DFT results

An atomically thin sheet of Bi2BrICl4 was studied in PBEsol, where its lattice parameter along the a axis equals 7.005 Å, its b lattice parameter equals 7.139 Å, its average nearest-neighbor distance ⟨dNN⟩ equals 2.768 Å, its thickness t measured between outermost atomic centres equals 3.622 Å, its shortest center-to-vertex distance in the Bi coordination polyhedron equals 2.697 Å and its first-shell Bi bond distance (max.) equals 3.060 Å. Within MACE-MPA-0 (machine-learned potential), ZrTi2N2O (I4mm) is found to have an arithmetic mean of the Voigt and Reuss shear moduli of 85.59 GPa, an E_Hill of 230.6 GPa, a C11 of 382.1 GPa, a C12 of 194.6 GPa, a C13 of 200.7 GPa and a C33 of 314.0 GPa. Within GW (G0W0@PBE), hafnium titanate (HfTiO4) (P-4m2) is found to have a calculated smallest valence-to-conduction band gap at the same k-point of 4.018 eV. Within GW (G0W0@PBE), sulfur (S) (P3_221) is found to have a calculated band gap of 3.1 eV. As measured, S (native sulfur, Fddd) has a band gap of 2.6 eV (approximate).